(31-2)-oriented Sr3La2N4 surface [C2/m, no. 12], La-terminated, with Sr3N4 beneath by DFT (r2SCAN) -> outer atoms move out from slab middle (La) 0.37 Å
(001)-oriented Ba2(O2)F2 surface [C2/m, no. 12], F-terminated, with Ba beneath by DFT (r2SCAN) -> outer atoms move out from slab middle (F) -0.09 Å
(101)-oriented SrCuV2O7 surface [Pnma, no. 62], terminated by 2 O, with Cu (out of CuV), V (out of CuV), 2 O and 2 O beneath by DFT (r2SCAN) -> outer atoms move out from slab middle (O) -0.19 Å
BaAl2Se4 [P4/nbm], (100) surface, ending in 2 Se over BaAl2 by r2SCAN+rVV10 -> outer atoms move out from slab middle (Se) 0.02 Å